DFT results

InGaZnO₄ in the amorphous phase, O atom (bonded to 2 In and 1 Zn; to 3 In and 1 Zn without the defect; 3.46 Å from the defect) at an O vacancy (charge +2; the missing O was bonded to 1 In and 3 Zn; nearest metals Zn at 2.0 Å, In at 2.2 Å, Zn at 2.4 Å, Zn at 2.7 Å and Zn at 3.3 Å)
functional: HSE06 on r²SCAN geometries
remark: such values missed their lab check; a learned potential made the glass; includes a lasting rearrangement of the glass
quadrupole coupling C_Q of ¹⁷O: 4.33 MHz

amorphous oxide with a metal composition of In:Ga:Zn = 3:1:2, O atom (bonded to 1 In and 3 Zn at 1.94 to 2.08 Å), undefected host, quenched structure no. 2
functional: HSE06 on r²SCAN geometries
remark: such values missed their lab check; a learned potential made the glass
quadrupole coupling C_Q of ¹⁷O: 3.07 MHz

amorphous oxide with a metal composition of In:Ga:Zn = 1:3:2, O atom (bonded to 1 In, 1 Ga and 2 Zn at 1.94 to 2.19 Å) (the lower in coupling of 2 such), undefected host, quenched structure no. 3
functional: r2SCAN
remark: such values missed their lab check; a learned potential made the glass
quadrupole coupling C_Q of ¹⁷O: 1.45 MHz
field-gradient asymmetry η: 0.78

amorphous InZnO_x (In/Zn = 1/3), O atom (bonded to 4 Zn; 2.62 Å from the defect) at interstitial H (charge -1; as H on metal; nearest metals Zn at 1.7 Å, Zn at 1.7 Å, In at 2.6 Å, Zn at 2.8 Å and Zn at 3.0 Å)
functional: HSE06 on r²SCAN geometries
remark: such values missed their lab check; a learned potential made the glass; usually not the lowest form at this charge; includes a lasting rearrangement of the glass
quadrupole coupling C_Q of ¹⁷O: 3.14 MHz

amorphous InZnO_x (In/Zn = 1/1), O atom (bonded to 3 In; to 4 In without the defect; 3.47 Å from the defect) at an O vacancy (charge 0; the missing O was bonded to 3 In and 1 Zn; nearest metals In at 2.0 Å, In at 2.4 Å, Zn at 2.6 Å, In at 2.8 Å and Zn at 3.4 Å)
functional: HSE06 on r²SCAN geometries
remark: such values missed their lab check; a learned potential made the glass
quadrupole coupling C_Q of ¹⁷O: 5.07 MHz

amorphous In-Ga-Zn oxide (In:Ga:Zn = 1:1:2), O atom (bonded to 1 In and 3 Zn; 3.19 Å from the defect) at interstitial H (charge -1; as H on metal; nearest metals Ga at 1.7 Å, In at 1.9 Å, Zn at 2.7 Å, In at 3.1 Å and Zn at 3.2 Å)
functional: r2SCAN
remark: such values missed their lab check; a learned potential made the glass; usually not the lowest form at this charge
quadrupole coupling C_Q of ¹⁷O: 2.27 MHz
field-gradient asymmetry η: 0.54

amorphous In-Ga-Zn oxide (In:Ga:Zn = 1:1:4), O atom (bonded to 1 Ga and 3 Zn; 3.76 Å from the defect) at an O vacancy (charge +2; the missing O was bonded to 1 In and 3 Zn; nearest metals In at 1.6 Å, Zn at 2.5 Å, Zn at 2.5 Å, Zn at 2.7 Å and Ga at 3.0 Å)
functional: HSE06 on r²SCAN geometries
remark: such values missed their lab check; a learned potential made the glass
quadrupole coupling C_Q of ¹⁷O: -2.82 MHz

amorphous oxide with a metal composition of In:Ga:Zn = 5:1:6, O atom (bonded to 4 In at 2.12 to 2.21 Å), undefected host, quenched structure no. 2
functional: r2SCAN
remark: such values missed their lab check; a learned potential made the glass
quadrupole coupling C_Q of ¹⁷O: 1.82 MHz
field-gradient asymmetry η: 0.78

amorphous InGaO_x (In/Ga = 1/1), O atom (bonded to 3 In; 3.37 Å from the defect) at an O vacancy holding two H (charge +2; as one H on metal and a hydroxyl; the missing O was bonded to 2 In and 1 Ga; nearest metals Ga at 1.9 Å, In at 2.3 Å, In at 2.3 Å, Ga at 3.6 Å and In at 3.7 Å)
functional: LAK on r²SCAN geometries
remark: such values missed their lab check; a learned potential made the glass
quadrupole coupling C_Q of ¹⁷O: 5.04 MHz

amorphous oxide with a metal composition of In:Ga:Zn = 4:1:1, O atom (bonded to 2 In and 1 Ga; 2.57 Å from the defect) at an O vacancy holding one H (charge +1; as H on metal; the missing O was bonded to 3 In and 1 Zn; nearest metals In at 2.0 Å, In at 2.2 Å, Zn at 2.3 Å, In at 2.4 Å and Zn at 3.2 Å)
functional: r2SCAN
remark: such values missed their lab check; a learned potential made the glass
quadrupole coupling C_Q of ¹⁷O: 5.05 MHz
field-gradient asymmetry η: 0.78

Ga₂O₃ in the amorphous phase, O atom (bonded to 4 Ga; 3.17 Å from the defect) at an O vacancy (charge 0; the missing O was bonded to 3 Ga; nearest metals Ga at 1.5 Å, Ga at 1.7 Å, Ga at 2.0 Å, Ga at 2.8 Å and Ga at 3.1 Å)
functional: HSE06 on r²SCAN geometries
remark: such values missed their lab check; a learned potential made the glass; the sign means little, as η is near 1
quadrupole coupling C_Q of ¹⁷O: 2.00 MHz

amorphous In-Ga-Zn oxide (In:Ga:Zn = 4:2:3), O atom (bonded to 3 In; to 3 In and 1 Zn without the defect; 2.69 Å from the defect) at interstitial H (charge -1; as H on metal; nearest metals Zn at 1.6 Å, In at 1.9 Å, In at 2.4 Å, In at 3.1 Å and In at 3.2 Å)
functional: r2SCAN
remark: such values missed their lab check; a learned potential made the glass; usually not the lowest form at this charge; includes a lasting rearrangement of the glass; the sign means little, as η is near 1
quadrupole coupling C_Q of ¹⁷O: -3.75 MHz
field-gradient asymmetry η: 0.94

amorphous GaZnO_x (Ga/Zn = 1/2), O atom (bonded to 1 Ga and 3 Zn; 3.69 Å from the defect) at interstitial H (charge +1; as a hydroxyl; nearest metals Zn at 2.5 Å, Zn at 2.5 Å, Zn at 2.5 Å, Zn at 2.9 Å and Ga at 2.9 Å)
functional: LAK on r²SCAN geometries
remark: such values missed their lab check; a learned potential made the glass
quadrupole coupling C_Q of ¹⁷O: 3.02 MHz

amorphous oxide with a metal composition of In:Ga:Zn = 2:1:1, O atom (bonded to 1 Ga and 3 Zn; 3.37 Å from the defect) at interstitial H (charge +1; as a hydroxyl; nearest metals Ga at 2.3 Å, In at 2.4 Å, Ga at 2.5 Å, Ga at 2.8 Å and In at 3.0 Å)
functional: LAK on r²SCAN geometries
remark: such values missed their lab check; a learned potential made the glass
quadrupole coupling C_Q of ¹⁷O: -2.69 MHz